Calculated properties

formula	space group	system	method	ionisation energy [eV]	experimental value
AlGe	Pbca, orthorhombic	(101) slab	DFT-r2SCAN	4.49	-
PbGeTeO6	P312	(0001) surface	r2SCAN+rVV10	5.74	-
ordered Mg$_{0.8}$Cd$_{0.2}$Te	I-4, tetragonal	(120) slab	r2SCAN+rVV10	5.98	-
Zn$_2$NCl	Pna2$_1$, orthorhombic	(100) slab	DFT-r2SCAN	5.85	-
calcite-type AlBO$_3$	-	(10-14) slab	DFT-r2SCAN	7.83	-
CaLa8Sc7O24	P-1	(201) surface	DFT-PBEsol	5.36	-
ZnTe	P4/nmm, tetragonal	(001) slab	r2SCAN+D4	5.24	ZnTe (phase not stated): ionisation energy = 5.76 eV (photothreshold)
Ag$_3$AuS$_2$	R-3m, rhombohedral	(02-21) slab	DFT-r2SCAN	5.71	-
merwinite (Ca$_3$MgSi$_2$O$_8$)	-	(100) slab	DFT-r2SCAN	6.50	-
Ca$_2$(Se$_2$O$_5$)(SeO$_3$)	P-1, triclinic	(010) slab	DFT-r2SCAN	6.72	-
BeGeAsP	Cc, monoclinic	(010) slab	DFT-r2SCAN	5.40	-
CrThSbO$_6$	P-31c, trigonal	(10-12) slab	r2SCAN+U	5.30	-